Calculated properties

Crystal & Space group & Method & Result \\
\hline
Np2AsON & P3m1 & r2SCAN & absorption cross section per particle volume (C_abs/V) for a small sphere immersed in water, 400 to 700 nm 14 μm²/μm³; absorption cross section per particle volume (C_abs/V) for a small sphere immersed in water, 700 to 1350 nm 4.4 μm²/μm³ \\
TlFe2AuBr8 & P-1 & r2SCAN+U+rVV10 & energy offset ΔE to the next same-spin valence band 0.07 eV \\
MgZn2Se3 & Cc & r2SCAN & bandgap pressure coefficient αP 73.2 meV/GPa; computed volume deformation potential of the band gap aV -4.35 eV; computed hydrostatic deformation potential of the lowest direct gap (dE/d ln V) -4.35 eV; bulk modulus (K) 59.4 GPa \\
FrY(SeO4)2 & P-3 & r2SCAN & basal-plane hole effective mass 9.3 m₀; hole mass parallel to the c-axis 15 m₀ \\
ordered Sr1.5Ca3.5Au2 & C2/m & r2SCAN & E_f -0.49 eV atom⁻¹ \\
PbInTiI6 & P1 & r2SCAN+U+rVV10 shifted to the HSE06 gap & n∞ 2.43; ε_inf 5.89; RI at 589 nm 2.85; double refraction at long wavelengths 0.158; birefringence value (Δn) at λ = 589 nm 0.430; photon energy hν at the 1 per micron onset of direct absorption 1.99 eV \\
NiIr4Ga3 & I4/mmm & r2SCAN & average volume per atom 13.5 Å3/atom \\
(H3O)Cl·5H2O & Pbcm & r2SCAN+rVV10 shifted to the HSE06 gap & real part of the refractive index for E ∥ a at 589 nm 1.48; refractive index along the b axis at 589 nm 1.50; c-axis refractive index at 589 nm 1.52 \\
CsNbBr3Cl3 & R3m & HSE06 & computed energy band gap 2.48 eV \\
Ta3Nb4W2 & C2/m & r2SCAN & absorption cross section per particle volume (C_abs/V) for a small sphere immersed in water, 400 to 700 nm 13 μm²/μm³; absorption cross section per particle volume (C_abs/V) for a small sphere immersed in water, 700 to 1350 nm 5.1 μm²/μm³ \\
Sc(OH)2Cl & P21/m & r2SCAN+rVV10 & formation energy relative to the convex hull 3 meV/atom; cohesion energy 4.87 eV atom⁻¹; crystal density 3.06 g/cm³ \\
Li2PbThCl8 & P-1 & r2SCAN+rVV10 shifted to the HSE06 gap & photon energy hν at the 1 per micron onset of direct absorption 5.12 eV; computed energy difference ΔE (absorption onset minus band gap) 0.12 eV; photon energy hν at the 10 per micron onset of direct absorption 5.43 eV; absorption coefficient at 589 nm from direct transitions 0.00 per μm; ideal solar conversion efficiency of a 0.5 micron thick PV cell without phonon-assisted absorption 0.0 % \\
VNi2B4 & Immm & r2SCAN & lightness in the CIE L*a*b* color space 77; CIE 1976 a* coordinate -1; CIE b* 5; metric chroma C*ab 5 \\
BaCaAu5Si2 & P4/mmm & r2SCAN & Ba 5d projected DOS at the Fermi level (states/eV per Ba atom) 0.49; Ca 3d projected DOS at the Fermi level (states/eV per Ca atom) 0.23; Au 5d projected DOS at the Fermi level (states/eV per Au atom) 0.034; Si 3p projected DOS at the Fermi level (states/eV per Si atom) 0.22 \\
ZnRu2(NH3)6Br7 & P21/m & r2SCAN+rVV10 & magnetization M 0.03 Bohr magnetons per atom \\
Sr3UN4 & P2/c & r2SCAN & 11 component of the elastic stiffness tensor in Voigt notation 184 GPa; 12 component of the elastic stiffness tensor in Voigt notation 55.3 GPa; 13 component of the elastic stiffness tensor in Voigt notation 59.3 GPa; 22 component of the elastic stiffness tensor in Voigt notation 207 GPa; 23 component of the elastic stiffness tensor in Voigt notation 62.4 GPa; 33 component of the elastic stiffness tensor in Voigt notation 208 GPa \\